Formula, Symmetry, System, Theory, Remark, Substitution energy [eV]
Pt7AlGe2, #139, "Sn atom occupying a Ge lattice site, on 1 of 6 sublattice sites", r2SCAN+SOC, doubtful: it includes the strain energy of another functional's geometry, 0.24
SrZn2P2, P-3m1, "In substituting for Zn, 1 in 12", PET-OMat-S (machine-learned potential), -, 0.96
VW2MoSi8, P4/mmm, "Ge substituting for Si (next to 5 Si, 4 V and 1 W), 1 in 32", r2SCAN, -, 0.65
orthorhombic plumbous oxide, -, "Re atom occupying a Pb lattice site, on 1 of 16 sublattice sites", PBEsol, doubtful: it includes the strain energy of another functional's geometry, 2.45
In3Sn4, #139, "Si atom occupying an In lattice site (next to 8 In and 4 Sn), on 1 of 15 sublattice sites", AM05, doubtful: it includes the strain energy of another functional's geometry, 0.82
MnIr3, #139, "Mg atom occupying a Mn lattice site, on 1 of 8 sublattice sites", PBEsol, -, 0.14
L12 TaCo3, #221, "In atom occupying a Co lattice site, on 1 of 24 sublattice sites", PBEsol, -, 1.52
Ba2Au3SnSb4, #21, "Sr atom occupying a Ba lattice site, on 1 of 6 sublattice sites", PBEsol, -, 0.53
LaRuSi2, #11, "Au atom occupying a Ru lattice site, on 1 of 8 sublattice sites", r2SCAN, -, 1.01
LiBa2RuO6, #166, "Ca atom occupying a Li lattice site, on 1 of 4 sublattice sites", PBEsol, -, -2.13
AgCu2PS4, I-42m, "Hg substituting for Cu, 1 in 8", HSE06, doubtful: it includes the strain energy of another functional's geometry, 2.40
Hf2SSe3, P2/m, "Br substituting for S, 1 in 4", r2SCAN+D3(BJ), -, 0.45
silver orthothiophosphate, #31, "Ir atom occupying a P lattice site, on 1 of 4 sublattice sites", r2SCAN, -, 1.76
1T-titanium disulphide, -, "Zn atom occupying a Ti lattice site, on 1 of 9 sublattice sites", vdW-DF-cx, doubtful: it includes the strain energy of another functional's geometry, 4.40
HfPtS2Se2, #164, "Br atom occupying a Se lattice site, on 1 of 8 sublattice sites", PET-OMat-S (machine-learned potential), doubtful: it includes the strain energy of another functional's geometry, 0.47
Ni2InO4, #141, "H atom occupying an O lattice site, on 1 of 16 sublattice sites", r2SCAN, doubtful: it includes the strain energy of another functional's geometry, 2.61
1T'-tantalum(IV) telluride, #12, "Ti atom occupying a Ta lattice site (site 1 of 2), on 1 of 9 sublattice sites", r2SCAN, doubtful: it includes the strain energy of another functional's geometry, -0.89
PtSi3As2, P1, "Ge substituting for Si (site 1 of 6), 1 in 18", r2SCAN, -, 0.24
Ta2W3Mo2, #12, "Ti atom occupying a Ta lattice site, on 1 of 8 sublattice sites", HSE06, doubtful: it includes the strain energy of another functional's geometry, 0.30
Hf3Rh2In3, #189, "Pt atom occupying a Rh lattice site, on 1 of 6 sublattice sites", GAM, -, -0.04
Sc6WSb2, P31m, "Zr substituting for Sc (11-fold site), 1 in 18", optPBE-vdW, doubtful: it includes the strain energy of another functional's geometry, 0.35
double perovskite Sr2CoNbO6, #225, "Sn atom occupying a Co lattice site, on 1 of 4 sublattice sites", r2SCAN, doubtful: two programs disagree under PBEsol, -0.74
La2CoPdC, P4/mmm, "Cd substituting for Pd, 1 in 6", LDA, doubtful: it includes the strain energy of another functional's geometry, 0.72
BeHg3Te4, #38, "Bi atom occupying a Te lattice site (next to 1 Be and 3 Hg), on 1 of 16 sublattice sites", SevenNet-l3i5 (machine-learned potential), -, 0.85
sodium tellurate(IV), #14, "Se atom occupying an O lattice site (site 3 of 3), on 1 of 24 sublattice sites", r2SCAN, -, 2.97
caesium lead bromide, #63, "Se atom occupying a Br lattice site (4-fold site), on 1 of 18 sublattice sites", r2SCAN+rVV10, doubtful, 2.57
HfAs, #160, "Ta atom occupying a Hf lattice site (site 2 of 2), on 1 of 14 sublattice sites", SOGGA, -, 1.53
LaPd6Si4, #187, "Ga atom occupying a Si lattice site (9-fold site), on 1 of 12 sublattice sites", PBEsol, -, 0.12
Hg2CuTi-type Mn2CoGa, -, "Cr atom occupying a Mn lattice site (next to 4 Co and 4 Mn), on 1 of 16 sublattice sites", r2SCAN, doubtful, 0.87
wolframite-type scandium orthoniobate, -, "Hf atom occupying a Sc lattice site, on 1 of 4 sublattice sites", LDA, doubtful: it includes the strain energy of another functional's geometry, 0.76
ordered Sn0.25Ge0.375Si0.375, #38, "Pb atom occupying a Sn lattice site, on 1 of 8 sublattice sites", SCAN+rVV10, doubtful: it includes the strain energy of another functional's geometry, 0.52
M'-yttrium orthotantalate, -, "Ca atom occupying a Ta lattice site, on 1 of 4 sublattice sites", PBEsol, -, 8.04